{"compound": "Ta", "space_group": "P42/mnm", "system": "S migration by the interstitial mechanism, in the fastest direction, along [001], under 1 bar of S2, as if the solution stayed dilute and no compound formed", "method": "r2SCAN + harmonic transition-state theory", "remark": "not checked against measurements; beyond the dilute limit, so only a formal value", "log10 of the permeability in atoms/(m s) (100 °C)": 18.7, "log10 of the permeability in atoms/(m s) (400 °C)": 17.8, "log10 of the permeability in atoms/(m s) (800 °C)": 17.5}